WMo2S6, nanosheet, +4.5% biaxial strain in its plane | rev-vdW-DF2 | reciprocal of the direction-averaged inverse hole effective mass 1.647 m0
orthorhombic Nb2WReSe8 (Pmm2, orthorhombic) | rVV10 | net magnetization 0.0 μB/atom
rhombohedral NiCr2SnO6 (R3, rhombohedral) | SevenNet-l3i5 (machine-learned potential) | volume 11 A^3/atom
monoclinic AsOFCl2 (P21/c, monoclinic) | rev-vdW-DF2 (remark: doubtful) | reciprocal of the direction-averaged inverse hole effective mass 5.928 m0
cubic SrFe7O12 (Im-3, cubic) | MACE-MPA-0 (machine-learned potential) (remark: without LO-TO splitting) | highest-frequency Γ mode without LO–TO splitting 489 cm^-1
tetragonal Ni5PbSi (P4/mmm, tetragonal) | WC | DOS within ~0.2 eV of E_F 0.255 states/eV per atom
tetragonal Ti5Rh4Co (P4/mmm, tetragonal) | PET-OMat-S (machine-learned potential) | volume 15 A^3/atom
YSn2 (Cmcm) | r2SCAN meta-GGA | volume 26 A^3/atom
SrZn3Ga (I4mm) | PET-OMAD-S (machine-learned potential) | heat of formation -0.3 eV atom⁻¹
cubic Ne (neon) (Fm-3m, cubic), at 4 GPa | DFT-LDA | bulk modulus K 32 GPa; vs experiment: Ne (fcc, Fm-3m) at ambient pressure: bulk modulus = 1.1 GPa (0 K)
HgZn3S4 (P3m1), +2% biaxial strain in the (0001) plane, other dimensions held | GGA-PBEsol | reciprocal of the direction-averaged inverse hole effective mass 0.362 m0 | E_strain 7.903 meV per atom | average in-plane stress (tensile positive) 2.949 GPa
cubic Ca6Cd2N (Fm-3m, cubic) | BEEF-vdW | volume 30 A^3/atom